At the DFT-r2SCAN level, Ti<sub>3</sub>ScC<sub>3</sub> (space group Pm-3m, #221) shows a formation energy from the elements of -0.59 eV atom⁻¹.
According to r²SCAN+U, V<sub>4</sub>FeMgO<sub>12</sub> (space group C2/c, #15) (remark: the magnetic order is undecided) has a maximum local moment m<sub>max</sub> of 3.37 Bohr magnetons, a magnetization of 0.00 T and an E(lowest non-FM order) − E(FM) of 0.0 meV per magnetic atom.
According to DFT-r2SCAN, Sc<sub>3</sub>NaO<sub>3</sub>N (space group Pm-3m, #221) has a shear elastic modulus of 134 GPa and a Young modulus of 324 GPa.
According to Boltzmann transport at a constant relaxation time (r²SCAN's bands fitted to HSE06's, with spin-orbit coupling), La<sub>2</sub>GeTe (space group R-3m, #166) has a p-type N<sub>v</sub>*K* at 300 K and a carrier density of 10²⁰ cm⁻³ of 1.8.
According to r²SCAN+rVV10, In<sub>10</sub>Li<sub>5</sub>As (space group P4/mmm, #123) has a magnetization M of 0.00 Bohr magnetons per atom.
According to r²SCAN's bands fitted to HSE06's (with spin-orbit coupling), Bi<sub>2</sub>SbS<sub>3</sub> (space group P-3m1, #164) (temperature: 300, bands: hse06, doping: 20) has a HSE06+SOC band gap of the bands used (negative for band overlap) of -0.08 eV.
According to DD-r²SCANH with spin-orbit coupling, Al<sub>2</sub>ZnSiN<sub>4</sub> (space group P2<sub>1</sub>, #4) has a calculated energy gap of 5.84 eV.
According to r²SCAN's bands fitted to HSE06's (with spin-orbit coupling), BiCuTeSe (space group R3m) (temperature: 300, bands: hse06, doping: 20) has a HSE06+SOC band gap of the bands used (negative for band overlap) of 0.03 eV.
At the Boltzmann equation in PET-OMat, on a structure that the potential relaxed and DFT didn't level, WLuB<sub>4</sub> (space group Pbam, #55) (temperature: 300) shows a mean lattice thermal conductivity κ<sub>L</sub> at 300 K (BTE, machine learning potential) of 30.47 W/mK, a largest eigenvalue of the κ<sub>l</sub> tensor at 300 K (MLIP + BTE) of 34.86 W/mK, a Boltzmann-transport lattice thermal conductivity κ<sub>l</sub> along the poorest-conducting direction at 300 K from a machine-learned force field of 27.28 W/mK, a κ<sub>ph</sub> anisotropy ratio (max/min, 300 K, MLFF + BTE) of 1.28, a directionally averaged lattice thermal conductivity κ<sub>L</sub> of the isotopically pure crystal at 300 K from the phonon BTE with an ML potential of 31.84 W/mK and an average phonon broadening relative to mode frequency at 300 K from the BTE with a machine-learning force field of 0.41 %.
At the DFT-r2SCAN level, SrNaS (space group P4/nmm, #129) shows a formation energy from the elements of -1.53 eV atom⁻¹.
At the DFT-HSE06 level, Nd<sub>2</sub>PbS<sub>4</sub> (space group I-42d, #122) shows a crystal density of 6.36 g/cm3 and a signed distance to the hull of all other phases (positive above) of 29 meV per atom.
According to DFT-r2SCAN, Al<sub>4</sub>NiMgTl<sub>2</sub>F<sub>18</sub> (space group P-1, #2) has a formation energy from the elements of -3.42 eV atom⁻¹.